Computed values

Compound  Theory  Remark  Allen-Feldman thermal conductivity at 300 K [W/(m K)]  Thermal diffusivity at 300 K [mm²/s]
TiNbPbOx glass (Ti:Nb:Pb = 80:12:8)  r2SCAN+rVV10  a learned potential made the glass; this method failed its lab check; its conductivities tend to be low  1.02  0.403
HfSiLuAlOx glass (Hf:Si:Lu:Al = 50:23:14:13)  r2SCAN+rVV10  a learned potential made the glass; this method failed its lab check; its conductivities tend to be low  0.684  0.294
HfYZrAlOx glass (Hf:Y:Zr:Al = 31:29:26:14)  r2SCAN+rVV10  a learned potential made the glass; this method failed its lab check; its conductivities tend to be low  0.883  0.359
HfLaAlZrOx glass (Hf:La:Al:Zr = 42:31:15:12)  r2SCAN+rVV10  a learned potential made the glass; this method failed its lab check; its conductivities tend to be low  0.780  0.331
indium gallium tin oxide glass (In0.57Ga0.24Sn0.19O1.595)  r2SCAN+rVV10  a learned potential made the glass; this method failed its lab check; its conductivities tend to be low  0.809  0.322
HfTaAlZrOx glass (Hf:Ta:Al:Zr = 36:29:18:17)  r2SCAN+rVV10  a learned potential made the glass; this method failed its lab check; its conductivities tend to be low  0.823  0.333
hafnium silicon oxide glass (Hf0.76Si0.24O2)  r2SCAN+rVV10  a learned potential made the glass; this method failed its lab check; its conductivities tend to be low  0.710  0.301
Hf-Sc-Al-O-N glass (cation ratio Hf:Sc:Al = 60:30:10, N/(N+O) = 0.31)  r2SCAN+rVV10  a learned potential made the glass; this method failed its lab check; its conductivities tend to be low  0.822  0.332
ZnGaSnOx glass (Zn:Ga:Sn = 46:32:22)  r2SCAN+rVV10  a learned potential made the glass; this method failed its lab check; its conductivities tend to be low  0.824  0.312
Si-Al-O-N glass (cation ratio Si:Al = 89:11, N/(N+O) = 0.39)  r2SCAN+rVV10  a learned potential made the glass; this method failed its lab check; its conductivities tend to be low  1.13  0.579
Sn–Ge–Si–Te glass (14 at.% Sn, 23 at.% Ge, 6 at.% Si and 57 at.% Te)  r2SCAN+rVV10  a learned potential made the glass; this method failed its lab check; its conductivities tend to be low  0.148  0.121
SnGaGeOx glass (Sn:Ga:Ge = 57:23:20)  r2SCAN+rVV10  a learned potential made the glass; this method failed its lab check; its conductivities tend to be low  0.765  0.317
amorphous Hf90Y10 oxide  r2SCAN+rVV10  a learned potential made the glass; this method failed its lab check; its conductivities tend to be low  0.883  0.342
Ge–Te–Se glass (15 at.% Ge, 18 at.% Te and 67 at.% Se)  r2SCAN+rVV10  a learned potential made the glass; this method failed its lab check; its conductivities tend to be low  0.126  0.102
Ge–Sb–Te glass (7 at.% Ge, 27 at.% Sb and 66 at.% Te)  r2SCAN+rVV10  a learned potential made the glass; this method failed its lab check; its conductivities tend to be low  0.154  0.133
TiAlZrOx glass (Ti:Al:Zr = 51:31:18)  r2SCAN+rVV10  a learned potential made the glass; this method failed its lab check; its conductivities tend to be low  1.21  0.462
GaSnZnAlOx glass (Ga:Sn:Zn:Al = 43:42:9:6)  r2SCAN+rVV10  a learned potential made the glass; this method failed its lab check; its conductivities tend to be low  0.819  0.327
BiWTeOx glass (Bi:W:Te = 46:40:14)  r2SCAN+rVV10  a learned potential made the glass; this method failed its lab check; its conductivities tend to be low  0.423  0.219
SiN glass (atomic ratio Si:N = 45:55, mass density 3.076 g cm⁻³)  r2SCAN+rVV10  a learned potential made the glass; this method failed its lab check; its conductivities tend to be low  1.49  0.704
SiC glass (atomic ratio Si:C = 5:95, mass density 3.450 g cm⁻³)  r2SCAN+rVV10  a learned potential made the glass; the glass is under strong stress; this method failed its lab check; its conductivities tend to be low  2.22  1.08
amorphous Si81Ca19 oxide  r2SCAN+rVV10  a learned potential made the glass; the cells have voids; this method failed its lab check; its conductivities tend to be low  0.864  0.485
amorphous Ti56Al44 oxide  r2SCAN+rVV10  a learned potential made the glass; this method failed its lab check; its conductivities tend to be low  1.31  0.506
LaTiSiOx glass (La:Ti:Si = 39:37:24)  r2SCAN+rVV10  a learned potential made the glass; this method failed its lab check; its conductivities tend to be low  0.744  0.336
Hf-Al-Si-Zr-O-N glass (cation ratio Hf:Al:Si:Zr = 44:29:17:10, N/(N+O) = 0.19)  r2SCAN+rVV10  a learned potential made the glass; this method failed its lab check; its conductivities tend to be low  0.770  0.333
an amorphous solid of 6.6% La2O3, 3.5% Nb2O5, 19.4% B2O3, 8.1% SiO2, 62.4% MgO by moles  r2SCAN+rVV10  a learned potential made the glass; this method failed its lab check; its conductivities tend to be low  0.883  0.369
InZnGaSnOx glass (In:Zn:Ga:Sn = 40:40:10:10)  r2SCAN+rVV10  a learned potential made the glass; this method failed its lab check; its conductivities tend to be low  0.793  0.304
GeInSnZnOx glass (Ge:In:Sn:Zn = 30:29:29:12)  r2SCAN+rVV10  a learned potential made the glass; this method failed its lab check; its conductivities tend to be low  0.708  0.294
amorphous Ge47Sb19Se34  r2SCAN+rVV10  a learned potential made the glass; this method failed its lab check; its conductivities tend to be low  0.191  0.132
Al-La-O-N glass (cation ratio Al:La = 77:23, N/(N+O) = 0.24)  r2SCAN+rVV10  a learned potential made the glass; this method failed its lab check; its conductivities tend to be low  0.989  0.448
Hf-La-O-N glass (cation ratio Hf:La = 93:7, N/(N+O) = 0.35)  r2SCAN+rVV10  a learned potential made the glass; this method failed its lab check; its conductivities tend to be low  0.814  0.333
SiZnOx glass (Si:Zn = 72:28)  r2SCAN+rVV10  a learned potential made the glass; this method failed its lab check; its conductivities tend to be low  0.757  0.411
Hf-Al-O-N glass (cation ratio Hf:Al = 51:49, N/(N+O) = 0.36)  r2SCAN+rVV10  a learned potential made the glass; this method failed its lab check; its conductivities tend to be low  0.838  0.337